Simulation summary

Within r²SCAN, an interstitial N2 molecule in amorphous In-Ga oxide (In:Ga = 3:1) (mean over sites beside voids) (remark: a learned potential made the glass; not checked against measurements; a lower hop is often missed; one hop doesn't show how mobile it is) is found to have a minimum Ea for one intersite jump of N₂ (q = 0) of 1.87 eV. Within HSE06 (relaxed in HSE06), a substitutional chlorine impurity (Cl_O) in amorphous In-Ga-Zn-O of composition In:Ga:Zn = 5:1:6 (averaged across sites) (remark: a learned potential made the glass; not checked against measurements; a lower hop is often missed; one hop doesn't show how mobile it is; the sites that gave a value needn't be typical) is found to have a lowest single-hop migration barrier of Cl, charge +1 of 1.52 eV. Within HSE06 (relaxed in HSE06), interstitial O in a non-crystalline In-Ga-Zn mixed oxide (In:Ga:Zn = 2:1:2 by moles of metal) (averaged across sites) (remark: a learned potential made the glass; not checked against measurements; it may sooner change its charge at most sites; a lower hop is often missed) is found to have a lowest single-hop barrier (charge 0, the O-O bond passes to another pair of O) of 1.44 eV. oxygen vacancy (V_O) in amorphous indium silicon zinc oxide with In:Si:Zn = 3:1:2 (averaged across sites) was studied in HSE06 (remark: a learned potential made the glass; not checked against measurements), where its lowest single-hop barrier, charge +2, vacancy moving equals 0.74 eV. Within HSE06 (relaxed in HSE06), interstitial O in a non-crystalline In-Ga-Zn mixed oxide (In:Ga:Zn = 3:1:2 by moles of metal) (averaged across sites) (remark: a learned potential made the glass; not checked against measurements; it may sooner change its charge at some sites; a lower hop is often missed; the sites that gave a value needn't be typical) is found to have a lowest single-hop barrier (charge -2, the spare oxide ion moves on) of 0.64 eV. Cl on O's site in amorphous In-Ga-Zn oxide (In:Ga:Zn = 10:1:1) (mean over sites) was studied in HSE06 (remark: a learned potential made the glass; not checked against measurements; a lower hop is often missed; one hop doesn't show how mobile it is), where its lowest single-hop migration barrier of Cl, charge +1 equals 1.62 eV. amorphous indium zinc oxide (In:Zn = 1:3 in atomic ratio) with interstitial oxygen (averaged across sites) was studied in HSE06 (remark: a learned potential made the glass; not checked against measurements; it may sooner change its charge at some sites; a lower hop is often missed), where its lowest single-hop barrier (charge -2, the spare oxide ion moves on) equals 0.69 eV. Within HSE06, interstitial H in a non-crystalline Al-Sn-Zn mixed oxide (Al:Sn:Zn = 1:2:4 by moles of metal) (3-site average, 1 Sn around the site) (remark: a learned potential made the glass; not checked against measurements; a larger cell would probably lower r2SCAN's barrier at some sites) is found to have a lowest single-hop barrier from metal-bound H to hydroxyl, charge state -1 of 0.78 eV. Within HSE06, interstitial H in a non-crystalline In-Sn-Zn mixed oxide (In:Sn:Zn = 3:1:2 by moles of metal) (mean over 4 sites with 1 In + 1 Sn + 1 Zn around the hydroxyl's O) (remark: a learned potential made the glass; not checked against measurements) is found to have a minimum one-hop energy barrier, proton to another O atom, q = +1 of 0.56 eV. amorphous indium zinc oxide (In:Zn = 1:2 in atomic ratio) with interstitial fluorine (averaged across sites) was studied in HISS (remark: a learned potential made the glass; not checked against measurements; a lower hop is often missed; one hop doesn't show how mobile it is), where its lowest single-hop migration barrier of F, charge -1 equals 1.00 eV. amorphous indium zinc oxide (In:Zn = 1:5 in atomic ratio) with interstitial oxygen (averaged across sites) was studied in HSE06 (remark: a learned potential made the glass; not checked against measurements; it may sooner change its charge at most sites; a lower hop is often missed), where its lowest single-hop barrier (charge -2, the spare oxide ion moves on) equals 1.14 eV and its lowest single-hop barrier (charge 0, the O-O bond passes to another pair of O) equals 1.39 eV. interstitial H in a non-crystalline In-Sn-Zn mixed oxide (In:Sn:Zn = 1:1:1 by moles of metal) (averaged across sites) was studied in HSE06 (relaxed in HSE06) (remark: a learned potential made the glass; not checked against measurements; only 5 of 18 sites gave a value; a larger cell would probably lower r2SCAN's barrier at some sites), where its lowest single-hop barrier from metal-bound H to hydroxyl, charge state -1 equals 0.62 eV. Within HISS, amorphous indium titanium oxide (In:Ti = 5:1 in atomic ratio) with interstitial hydrogen (averaged across sites) (remark: a learned potential made the glass; not checked against measurements; in r2SCAN it would probably ionise first at some sites) is found to have a lowest elementary-step migration energy of metal-bound H to another metal, charge -1 of 0.73 eV. Within HSE06, interstitial H in amorphous In-Si oxide (In:Si = 14:1) (mean over 3 sites with 1 In around the site) (remark: a learned potential made the glass; not checked against measurements; in r2SCAN it would probably ionise first at some sites) is found to have a lowest elementary-step migration energy of metal-bound H to another metal, charge -1 of 0.78 eV. amorphous indium antimony oxide (In:Sb = 5:1 in atomic ratio) with interstitial hydrogen (averaged across sites) was studied in HISS (remark: a learned potential made the glass; not checked against measurements), where its minimum one-hop energy barrier, proton to another O atom, q = +1 equals 0.75 eV. Within DD-PBE0, (H₂)_i in amorphous In–Ga–Zn–O (In:Ga:Zn = 4:2:3) (averaged over void-adjacent sites) (remark: a learned potential made the glass; not checked against measurements) is found to have a minimum Ea for one intersite jump of H₂ (q = 0) of 1.32 eV. Within DD-PBE0, the V_O+H complex in a-InSnO with In:Sn = 5:1 (averaged across sites) (remark: a learned potential made the glass; not checked against measurements; in r2SCAN it would probably ionise first at most sites) is found to have a lowest elementary-step migration energy of metal-bound H to another metal, charge +1 of 1.63 eV. Cl-doped amorphous In-Ga-O (one Cl_O, In:Ga = 1:2) (averaged across sites) was studied in DD-PBE0 (remark: a learned potential made the glass; not checked against measurements; a lower hop is often missed; one hop doesn't show how mobile it is), where its lowest single-hop migration barrier of Cl, charge +1 equals 2.00 eV.